Compound, Symmetry, System, Theory, Remark, Result
hexagonal GaN, "P6₃mc, no. 186", "B4 phase, fixed isotropic pressure 8 GPa, tensile axis [0001], all other stresses relaxed, hydrostatic state as the reference for stress and strain", r²SCAN, -, frequency of the softest non-translational phonon mode in a small supercell under 15% tensile strain (negative values denote imaginary modes) 2.96 THz
TiN, Fm-3m, "under a constant hydrostatic tension of 2 GPa, in tension along [111], other stresses relaxed, stress and strain counted from the hydrostatic state", r²SCAN, -, frequency of the softest non-translational phonon mode in a small supercell under 10% tensile strain (negative values denote imaginary modes) 2.76 THz; frequency of the softest non-translational phonon mode in a small supercell under 12.5% tensile strain (negative values denote imaginary modes) 1.79 THz
cubic C, "Fd-3m, no. 227", "(111)[11-2] shear at a constant hydrostatic pressure of 8 GPa, other stress components relaxed, stress and strain relative to the hydrostatic state", r²SCAN, -, "lowest phonon frequency at 28% shear strain (small-supercell wavevectors, translational modes excluded, negative if imaginary) 16.38 THz"
trigonal SiO₂, "P3₁21, no. 152", "low-quartz structure, shear plane (11-20), shear direction [0001], all other stresses zero", r²SCAN, "the indices depend on the axes' setting, which may be turned 180° about c from the usual one", "min. optical phonon freq. (Γ point, 9.6% shear strain, imaginary if < 0) 2.01 THz"